{"compound": "InGa3S2Te4", "space_group": "P1, No. 1", "method": "HSE06", "remark": "doubtful: it includes the strain energy of another functional's geometry", "excess enthalpy over a mechanical mixture of Cc Ga2STe2 and Cc In2STe2 [meV atom⁻¹]": 3.183}